Crystal	System	Method	Remark	Result
aqueous-phase ligand substitution [Ru(H2O)6]²⁺ + C2O4²⁻ → [Ru(C2O4)(H2O)4] + 2 H2O	ligand, in any protonation state: oxalate	ωB97M-V/SMD//B3LYP-D4 with no outer waters	this method missed its lab check; the method's mean absolute error on like measurements is 8.1 log units	log stability constant (log₁₀ K) at 25 °C 15.4; ΔG° of reaction at 25 °C -87.7 kJ/mol
the aqueous equilibrium [InF4(H2O)2]⁻ + F⁻ ⇌ [InF5(H2O)]²⁻ + H2O	-	ωB97M-V/SMD//B3LYP-D4 with 12 explicit outer waters	this method missed its lab check; the method's mean absolute error on like measurements is 1.8 log units	log stability constant (log₁₀ K) at 25 °C -0.3; ΔG° of reaction at 25 °C 1.6 kJ/mol
aqueous complexation reaction [Ru(H2O)6]³⁺ + C7H5O2⁻ = [Ru(C7H5O2)(H2O)5]²⁺ + H2O	ligand, in any protonation state: benzoate	r2SCAN-D4/SMD//B3LYP-D4 with no outer waters	the same calculation in ωB97M-V/SMD missed its lab check; the method's mean absolute error on like measurements is 8.8 log units	log stability constant (log₁₀ K) at 25 °C 17.8
reaction [Zn(NH3)(H2O)5]²⁺ + NH3 ⇌ [Zn(NH3)2(H2O)4]²⁺ + H2O in aqueous solution	-	LC-ωPBE-D3(BJ)/SMD//B3LYP-D4 with no outer waters	the same calculation in ωB97M-V/SMD missed its lab check; the method's mean absolute error on like measurements is 8.8 log units	log stability constant (log₁₀ K) at 25 °C 4.9
aqueous equilibrium [CeF4(H2O)2]⁻ + F⁻ ⇌ [CeF5]²⁻ + 2 H2O	-	PBE0-D3(BJ)/SMD//B3LYP-D4 with no outer waters	the same calculation in ωB97M-V/SMD missed its lab check; the method's mean absolute error on like measurements is 8.8 log units	log stability constant (log₁₀ K) at 25 °C 10.1
reaction [Co(H2O)6]²⁺ + C3H4N2 ⇌ [Co(C3H4N2)(H2O)5]²⁺ + H2O in aqueous solution	ligand, in any protonation state: pyrazole	r2SCAN-D4/SMD//B3LYP-D4 with no outer waters	the same calculation in ωB97M-V/SMD missed its lab check; the method's mean absolute error on like measurements is 8.8 log units	log stability constant (log₁₀ K) at 25 °C 2.8
[In(H2O)6]³⁺ + C3H4N2 ⇌ [In(C3H4N2)(H2O)5]³⁺ + H2O in water	ligand, in any protonation state: imidazole	ωB97M-V/SMD//B3LYP-D4 with 12 explicit outer waters plus a DLPNO-CCSD(T) correction found without them	the same calculation in ωB97M-V/SMD missed its lab check; the method's mean absolute error on like measurements is 2.3 log units	log stability constant (log₁₀ K) at 25 °C 6.7
[Cu(H2O)4]⁺(aq) + C3H4N2(aq) ⇌ [Cu(C3H4N2)(H2O)2]⁺(aq) + 2 H2O	ligand, in any protonation state: imidazole	r2SCAN-D4/SMD//B3LYP-D4 with no outer waters	the same calculation in ωB97M-V/SMD missed its lab check; the method's mean absolute error on like measurements is 8.8 log units	log stability constant (log₁₀ K) at 25 °C 9.1
F⁻ binding to [In(H2O)6]³⁺ in water to give [InF(H2O)5]²⁺ and H2O	-	ωB97M-V/SMD//B3LYP-D4 with 12 explicit outer waters	this method missed its lab check; the method's mean absolute error on like measurements is 1.8 log units	log stability constant (log₁₀ K) at 25 °C 5.2; ΔG° of reaction at 25 °C -29.9 kJ/mol
[Cu(H2O)4]⁺(aq) + C2H4N4(aq) ⇌ [Cu(C2H4N4)(H2O)2]⁺(aq) + 2 H2O	ligand, in any protonation state: 3-amino-1,2,4-triazole	r2SCAN-D4/SMD//B3LYP-D4 with no outer waters	the same calculation in ωB97M-V/SMD missed its lab check; the method's mean absolute error on like measurements is 8.8 log units	log stability constant (log₁₀ K) at 25 °C 8.5
the aqueous equilibrium [Au(H2O)2]⁺ + NO3⁻ ⇌ [Au(NO3)(H2O)] + H2O	ligand, in any protonation state: nitrate	LC-ωPBE-D3(BJ)/SMD//B3LYP-D4 with no outer waters	the same calculation in ωB97M-V/SMD missed its lab check; the method's mean absolute error on like measurements is 8.8 log units	log stability constant (log₁₀ K) at 25 °C 2.8
aqueous-phase conversion of [In(H2O)6]³⁺ to [In(C8H5O4)(OH)(H2O)4]⁺ by uptake of C8H4O4²⁻ and loss of H2O	ligand, in any protonation state: phthalate	PBE0-D3(BJ)/SMD//B3LYP-D4 with no outer waters	the same calculation in ωB97M-V/SMD missed its lab check; the method's mean absolute error on like measurements is 8.8 log units	log stability constant (log₁₀ K) at 25 °C 17.0
the aqueous equilibrium [Cd(NH2OH)(H2O)5]²⁺ + NH2OH ⇌ [Cd(NH2OH)2(H2O)5]²⁺	ligand, in any protonation state: hydroxylamine	PBE0-D3(BJ)/SMD//B3LYP-D4 with 12 explicit outer waters	the same calculation in ωB97M-V/SMD missed its lab check; the method's mean absolute error on like measurements is 2.2 log units	log stability constant (log₁₀ K) at 25 °C -0.7
complexation reaction [MnF3(H2O)3] + F⁻ ⇌ [MnF4(H2O)2]⁻ + H2O in aqueous solution	-	r2SCAN-D4/SMD//B3LYP-D4 with no outer waters	the same calculation in ωB97M-V/SMD missed its lab check; the method's mean absolute error on like measurements is 8.8 log units	log stability constant (log₁₀ K) at 25 °C 16.0
stepwise complex formation reaction [IrCl(H2O)5]²⁺ + Cl⁻ ⇌ [IrCl2(H2O)4]⁺ + H2O in aqueous medium	-	ωB97M-V/C-PCM//B3LYP-D4 with no outer waters	the same calculation in ωB97M-V/SMD missed its lab check; a structure keeps a stray imaginary mode	log stability constant (log₁₀ K) at 25 °C 13.0
the aqueous equilibrium [Pb(H2O)6]²⁺ + H3SiO4⁻ ⇌ [Pb(H3SiO4)(H2O)3]⁺ + 3 H2O	ligand, in any protonation state: silicate	ωB97M-V/SMD//B3LYP-D4 with no outer waters	this method missed its lab check; the method's mean absolute error on like measurements is 8.1 log units	log stability constant (log₁₀ K) at 25 °C 12.2; ΔG° of reaction at 25 °C -69.9 kJ/mol